First-principles data

LaRhPdP2 (space group P4/nmm), (100) surface, 8.4 Å film by rVV10 (remark: doubtful: it includes the strain energy of another functional's geometry) → surface energy 1.28 J/m²
tetragonal CaMgAu2(110) slab (space group #123), film thickness 7.2 Å by PET-OMAD-S (machine-learned potential) → surface energy 0.66 J/m²
tetragonal chromium nitride(101) slab (space group #87), film thickness 8.5 Å by SevenNet-l3i5 (machine-learned potential) → surface energy 0.86 J/m²
tetragonal aluminum antimonide(100) slab (space group #136), film thickness 11.2 Å by HISS+SOC (remark: doubtful: it includes the strain energy of another functional's geometry) → surface energy 0.50 J/m²
trigonal PtCu4Ga(11-20) slab (space group #164), film thickness 8.3 Å by r2SCAN → surface energy 1.35 J/m²
K2PdTe2 (space group Immm), (100) surface, 10.0 Å film by PBEsol → surface energy 0.61 J/m²
MgBe2Te3 (space group Cc), (010) surface, 18.9 Å film by r2SCAN+D3(BJ) → surface energy 0.54 J/m²
CoNiGe (space group Pmc21), (100) surface, 9.4 Å film by PBEsol → surface energy 2.09 J/m²